{"formula": "the reaction SiH3Cl* → SiH2Cl* + H* on Si-terminated tetragonal WSi2(112)", "xc": "harmonic transition-state theory on rev-vdW-DF2", "remark": "this method missed its lab check on barriers; the saddle is mainly another motion than the bond's breaking", "log10 of the rate constant of the forward reaction in s⁻¹ at 200 °C": 9.0, "log10 of the rate constant of the forward reaction in s⁻¹ at 300 °C": 9.4, "log10 of the rate constant of the forward reaction in s⁻¹ at 400 °C": 9.6, "log10 of the reverse rate constant in s⁻¹ at 300 °C, per site at unit coverages": -0.1, "log10 of the reactive uptake coefficient per gas-surface collision at T = 300 °C": -2.9}
{"formula": "diamond cubic Si", "case": "nearest-neighbor Bi_Si–N_i pair, charge +1, Cs symmetry, local vibrational mode: the highest of 3", "xc": "r²SCAN", "mode frequency (harmonic) [cm^-1]": 950, "harmonic mode frequency ω (64-site supercell, Brillouin zone sampled at one point) [cm^-1]": 964, "ν̃_harm (¹⁴N → ¹⁵N at the defect's N) [cm^-1]": 925}
{"formula": "gas-phase dissociative electron attachment e⁻ + Zr(NHMe)4 → Zr(NHMe)3 + NHMe⁻", "xc": "ωB97M-V//ωB97X-D3(BJ)", "remark": "not checked against measurements", "thermodynamic threshold (T = 0 K) [eV]": 3.56}
{"formula": "gas-phase dissociative ionization e⁻ + nPrCHO → CH3CH2CHCHO + H⁺ + 2 e⁻", "case": "parent molecule: butanal", "xc": "CCSD(T)//ωB97X-D3(BJ)", "thermodynamic threshold (T = 0 K) [eV]": 17.45}
{"formula": "HfSiO4", "sg": "I41/amd", "case": "Sn on Hf's site, charge -2, atom: Si with 4 O at 1.60 to 1.64 Å, 3.0 Å from the defect", "xc": "r²SCAN", "Si Bader charge q (ground state) [e]": 3.19, "shift in the QTAIM atomic charge of Si from its value in the defect-free crystal [e]": 0.00}
{"formula": "near-surface H out-diffusion in tetragonal MoSi2(112) (Si-terminated)", "case": "1.2 H atoms/nm², from its most stable site up to 2.15 Å deep to that on the surface", "xc": "BEEF-vdW on rescaled rev-vdW-DF2 geometries", "remark": "not checked against measurements", "overall classical barrier height (ZPE excluded) [eV]": 0.50}
{"formula": "bare amorphous Al2O3", "case": "surface O atom (bonded to H and 2 Al; level with the adsorbate-free surface's top heavy atom) beside reacted H2S (split into SH (on Al) and H (on O)), coverage 0.90 per nm²", "xc": "PBEsol ΔSCF on r2SCAN+rVV10 geometries", "remark": "its lab check passed, but had no case like this; one small patch, and a learned potential made the glass; other products may be lower", "O 1s binding energy (referenced to the vacuum level of the adsorbate-free surface, calibrated to one measured line) [eV]": 538.85, "O 1s chemical shift referenced to the substrate's own O 1s line [eV]": 1.96}
{"formula": "rutile SnO2", "sg": "P42/mnm, No. 136", "case": "nearest-neighbor N_O–H_i pair, charge +1, spin 1/2, about Cs symmetry, nucleus: O with 3 Sn at 2.07 to 2.09 Å and 1 H at 2.32 Å, 2.92 Å from the atom with the most spin, mean of 2 alike", "xc": "HSE06", "remark": "a lower, rearranged state exists", "¹⁷O isotropic hyperfine coupling constant [MHz]": -3.00, "anisotropic ¹⁷O hyperfine coupling constant b (A∥ = a + 2b) [MHz]": -2.66, "¹⁷O quadrupolar coupling constant C_Q [MHz]": 6.45, "η": 0.17, "∫(ρ↑ − ρ↓) dV over the atom's Voronoi cell [electrons]": 0.013, "N_p↑ − N_p↓ in the atom's PAW sphere [electrons]": 0.011}
{"formula": "polar o-ZrO2 with 3.12% of the cations replaced by Ca and 1.56% of the O sites left vacant as compensation", "case": "clamped to the polar phase's (111) plane at +3% biaxial strain, in its own lowest orientation, one quasi-random Zr31CaO63 cell", "xc": "r2SCAN+rVV10", "remark": "not checked against measurements", "pseudocubic short-axis length [Å]": 5.130, "intermediate edge length of the pseudocubic cell [Å]": 5.144, "largest pseudocubic lattice parameter [Å]": 5.333}
{"formula": "a-InGaZnO4 model prepared by cooling at 270 K/ps", "case": "Zn atom (bonded to 5 O; 3.54 Å from the defect) at an O vacancy (charge 0; the missing O was bonded to 2 In, 1 Ga and 1 Zn; nearest metals Ga at 1.5 Å, Zn at 2.2 Å, In at 2.3 Å, In at 2.8 Å and Ga at 3.3 Å)", "xc": "LAK on r2SCAN geometries", "remark": "such values missed their lab check; a learned potential made the glass; the sign means little, as η is near 1", "C_Q (e²qQ/h) of ⁶⁷Zn [MHz]": 14.7}
{"formula": "GaN(10-10) with NH2 and H coadsorbed one per site on all first-layer Ga and N atoms respectively", "case": "band of the Ga-N stretch of NH2 bonded to Ga (mixed with the antisymmetric Ga-N stretch of NH bonded to three Ga; skeletal bend at NH bonded to three Ga; 6 modes per cell), 1.0 nm² cell", "xc": "rev-vdW-DF2", "remark": "not checked against measurements", "infrared intensity per cell for polarization perpendicular to the surface [km/mol]": 86}
{"formula": "amorphous oxide with a metal composition of In:Ga:Zn = 2:1:1", "case": "O atom (bonded to 3 In and 1 Ga; 3.51 Å from the defect) at interstitial H (charge -1; as a hydroxyl; nearest metals Ga at 2.5 Å, Ga at 2.6 Å, In at 2.8 Å, Ga at 3.1 Å and Ga at 3.1 Å)", "xc": "r²SCAN", "remark": "not checked against measurements; a learned potential made the glass; it may ionize in a larger cell; metals trap two of the electrons, and in HSE06 such forms are almost never as stable as charge +1; includes a lasting rearrangement of the glass; without the cell's charged background, about 0.2 eV higher per unit of positive charge; with the core hole its sign may differ", "initial-state O 1s core-level shift (CLS) from the mean O binding energy in the defect-free film [eV]": 0.19, "initial-state O 1s core-level binding energy shift relative to the same atom in the defect-free structure [eV]": -0.27}
{"formula": "layered hexagonal (held flat) AlN with Mg on 16.7% of the cation sites and Si on 16.7% of the cation sites", "case": "stress-free, one quasi-random Al32Mg8Si8N48 cell", "xc": "LDA", "remark": "the same calculation in HSE06 missed its lab check", "theoretical energy gap (counting any defect levels) [eV]": 2.83}
{"formula": "amorphous oxide with a metal composition of In:Ga:Zn = 4:1:1", "case": "O atom (bonded to 2 In, 1 Ga and 1 Zn; 3.25 Å from the defect) at interstitial H (charge +1; as a hydroxyl; nearest metals Ga at 2.4 Å, In at 2.6 Å, In at 2.6 Å, In at 2.9 Å and Ga at 3.2 Å)", "xc": "r²SCAN", "remark": "not checked against measurements; a learned potential made the glass; without the cell's charged background, about 0.2 eV higher per unit of positive charge; with the core hole its sign may differ", "initial-state O 1s core-level shift (CLS) from the mean O binding energy in the defect-free film [eV]": 0.43, "initial-state O 1s core-level binding energy shift relative to the same atom in the defect-free structure [eV]": 0.08}
{"formula": "RP Ca3Ti2O7", "case": "(001) film at -2% biaxial strain, space group Cmc21, the ideal Ruddlesden-Popper cell's axes a ≤ b", "xc": "LDA", "remark": "the same calculation in PBEsol on the r2SCAN+rVV10 structure missed its lab check", "ε_∞ along a": 5.64, "optical dielectric constant along the b axis": 5.64, "electronic (ion-clamped) permittivity along c": 5.29}
{"formula": "O vacancy binding two H atoms in amorphous Ga-Zn-O (Ga:Zn = 1:1)", "case": "mean over sites", "xc": "r2SCAN + transition-state theory", "remark": "a learned potential made the glass; not checked against measurements", "log10 of the jump rate in Hz at 100 °C, lowest-barrier H hop between metal neighbours, charge state 0": 0.0, "log10 of the jump rate in Hz at 250 °C, lowest-barrier H hop between metal neighbours, charge state 0": 3.9, "log10 of the jump rate in Hz at 400 °C, lowest-barrier H hop between metal neighbours, charge state 0": 6.0}